Simulation summary

Calculations on Cr1 Ir1 Te1 (space group Cmcm) with r2SCAN+rVV10 yield a bulk modulus B of 51 GPa.